Simulation summary

Li2PbMnCl6 (space group R-3) by r2SCAN → magnetic moment 0.5 μB/atom
Ba2Hf3O8 (110) surface (space group C2/m, #12), 11.4 Å thick by TM → ionization potential 4.9 eV
hcp cobalt metal (0001) surface, 13.9 Å thick by LDA → work function 5.4 eV [expt.: work function = 5.2 eV (single crystal, (0001) face, angle-resolved photoemission)]
4H-germanium, substitutional molybdenum (site 2 of 2), 1 in every 32 substituted by LDA (remark: doubtful: the moment doesn't fit the electron count, so bands are partly filled on this k-mesh) → calculated gap between filled and empty levels 0.000 eV
Ga2GeTe (110) surface (space group I-42d, #122), 4.2 Å thick by HSE06 → calculated band gap 1.7 eV
neodymium(III) nitride (NdN) (space group Fm-3m, #225), (110) face, 3.5 Å thick by HSE06 → ionization potential 2.5 eV
Mg5LaAg4 (110) surface (space group P4/mmm, #123), 9.3 Å thick by HISS (remark: doubtful: it includes the strain energy of another functional's geometry) → surface energy 0.8 J/m2
rock-salt ZnS (space group Fm-3m) by SCAN (remark: doubtful: the gap is so narrow that the bands may be crossed or inverted) → calculated band gap 0.1 eV [expt.: ZnS (β, zincblende, F-43m): band gap = 3.84 eV]
zinc-blende cadmium(II) sulfide (space group F-43m, #216), sulfur-site germanium, 1 in every 16 substituted by DD-PBE0 (remark: doubtful) → calculated widest gap near the Fermi level 0.540 eV [expt.: undoped CdS (zincblende, F-43m): band gap = 2.4 eV (300 K, direct)]
beta-molybdenum diboride (space group R-3m, #166), molybdenum-site scandium, 1 in every 8 substituted by rev-vdW-DF2 (remark: doubtful: it includes the strain energy of another functional's geometry) → substitution energy -0.7 eV
Ca3PClBr2 (space group P4/mmm, #123) by HSE06 → formation energy -2.0 eV/atom
ZrRhGa (space group P-62m), (10-10) surface, 12.5 Å film by vdW-DF2 (remark: doubtful: it includes the strain energy of another functional's geometry) → surface energy 1.5 J/m2
Zr2MnIr2NiAl2 (space group P-4m2, #115), zirconium-site tantalum, 1 in every 8 substituted by r2SCAN → density of states within about 0.4 eV of the Fermi level 0.458 states/eV per atom
BaPt2Al2 (100) surface (space group P4/nmm, #129), 11.1 Å thick by HSE03+SOC → density of states within about 0.2 eV of the Fermi level 0.457 states/eV per atom
Ga2Ge2O7 (010) surface (space group P2_1/c, #14), 14.6 Å thick by vdW-DF3-opt1 → electron affinity 6.0 eV
Sn2HgS3 (100) surface (space group I4/mmm, #139), 8.1 Å thick by HSE06 → calculated smallest direct gap 1.925 eV